DFT results

At the LDA level, the (100) face of GeSiO4 (Pmn21, No. 31) (8.3 Å film) shows an electron affinity of 6.1 eV.
According to vdW-DF-C09, the (001) face of beta-TaNO (P21/c, No. 14) (7.7 Å film) has an electron affinity of 4.9 eV.
At the PBEsol level, the (010) face of monoclinic hafnium oxide (P21/c, No. 14) (10.3 Å film) shows an electron affinity of 1.9 eV. In experiments on HfO2 (phase not stated), the electron affinity is 2.7 eV.
At the r²SCAN level, the (11-20) face of CaCd2P2 (P-3m1, No. 164) (4.3 Å film) shows an electron affinity of 3.4 eV.
According to PBE, the (11-20) surface of CuInO2 (R3m) (7.0 Å film) has an electron affinity of 4.6 eV.
According to PBEsol, a sheet of Bi3SbSeSTe4 (remark: doubtful) has an electron affinity of 4.4 eV.
At the r2SCAN+D3(BJ) level, a two-dimensional crystal of Hf4ZrSe10 (C2/m, No. 12) (2 layers) shows an electron affinity of 5.1 eV.
According to PBEsol, the (001) face of MgTiO3 (magnesium titanate) (C2/m, No. 12) (6.4 Å film) has an electron affinity of 3.7 eV.
At the LDA level, the (11-20) face of Ga3In2Sb5 (R3m, No. 160) (8.9 Å film) shows an electron affinity of 4.0 eV.
At the PBE level, the (001) face of rock-salt yttrium nitride (12.3 Å film) shows an electron affinity of 3.0 eV.
At the HSE06@PBE level, the (010) face of α′-gallium(III) sulfide (Cc, No. 9) (13.1 Å film) shows an electron affinity of 4.1 eV.
At the PBEsol level, a slab cut parallel to the (001) plane of InI (indium(I) iodide) (about 12 Å thick, with K for the outermost In) shows an electron affinity of 2.4 eV.
According to PBEsol, the (001) face of Na3AsS4 (sodium thioarsenate) (I-43m, No. 217) (10.5 Å film) has an electron affinity of 4.2 eV.
According to PBE+D3(BJ), a sheet of InGaSe2 (P-3m1) (1 layer) (remark: doubtful) has an electron affinity of 4.4 eV.
At the WC level, the (11-20) surface of SnSiGe2 (P3m1) (4.1 Å film, hydrogen-capped) shows an electron affinity of 2.7 eV.
According to PBEsol+D3(BJ), a two-dimensional crystal of Hf2S3Se (Cm, No. 8) (1 layer) has an electron affinity of 5.2 eV.
According to PBE, the (110) face of chalcopyrite copper indium diselenide (6.2 Å film) has an electron affinity of 4.3 eV. Measurements on CuInSe2 (I-42d) find an electron affinity of 4.58 eV.
At the PBE level, the (110) face of zinc-blende gallium antimonide (F-43m, No. 216) (8.8 Å film) shows an electron affinity of 4.0 eV. When it is measured, the electron affinity is 4.06 eV (single crystal, (110) face, photoelectric threshold minus gap).
At the PBEsol level, the (11-20) face of HgZnSSe (P3m1, No. 156) (4.0 Å film) shows an electron affinity of 3.9 eV.
At the r²SCAN level, the (001) face of InGaAlN3 (P21, No. 4) (14.7 Å film) shows an electron affinity of 4.3 eV.
According to rVV10, a two-dimensional crystal of orthorhombic tin monosulfide (Pnma, No. 62) (3 layers) has an electron affinity of 3.6 eV. Experimentally, SnS (Pnma) has an electron affinity of 3.65 eV (single crystal, 300 K, XPS and IPES).
At the PBE level, the (001) surface of HfGeO4 (P2/c) (9.9 Å film) shows an electron affinity of 3.1 eV.
At the PBEsol+D3(BJ) level, a two-dimensional crystal of LaOBiSe2 shows an electron affinity of 4.5 eV.
At the HSE06@PBE level, a slab cut parallel to the (001) plane of ZrSiO4 (zirconium silicate) (about 8 Å thick, with S for the outermost O) shows an electron affinity of 4.1 eV.